Task: estimate the TM result for TiAl2 (P6/mmm).
Answer: ΔEf -0.32 eV atom⁻¹

Q: What does r²SCAN+SOC give for Nb₃WCN₂ (No. 44)?
A: The ΔEf is -0.77 eV atom⁻¹.

Task: estimate the LDA result for Y₂RuCo₃ (No. 166) (remark: doubtful: it includes the strain energy of another functional's geometry).
Answer: ΔEf -0.19 eV atom⁻¹

Q: What does SevenNet-0 (machine-learned potential) give for CuNiSn₄ (No. 123)?
A: The ΔEf is -0.10 eV atom⁻¹.

Q: What does r²SCAN give for Cs2SCl4IBr (I4mm)?
A: The ΔEf is -1.14 eV atom⁻¹.

Task: estimate the PBEsol result for TiTa₂Nb₃N₆ (No. 156).
Answer: ΔEf -1.38 eV atom⁻¹

Task: estimate the LAK result for HfZrPtS₆ (No. 8) (remark: doubtful: it includes the strain energy of another functional's geometry).
Answer: ΔEf -1.32 eV atom⁻¹

Task: estimate the PBEsol result for MgCr₂SnO₆ (No. 146).
Answer: ΔEf -2.03 eV atom⁻¹

Task: estimate the LDA result for AlB2-type ZrB₂ (No. 191).
Answer: ΔEf -1.10 eV atom⁻¹
In experiments on it, the formation enthalpy is -308.78 kJ/mol.

Q: What does rVV10 give for SrScF₅ (No. 2) (remark: doubtful: it includes the strain energy of another functional's geometry)?
A: The ΔEf is -3.94 eV atom⁻¹.

Task: estimate the PBEsol result for ZrGeO₄ (No. 141).
Answer: ΔEf -2.64 eV atom⁻¹

Task: estimate the PET-MAD-S 1.6+D3(BJ) (machine-learned potential) result for In₃Se₂SF₃ (No. 155).
Answer: ΔEf -1.50 eV atom⁻¹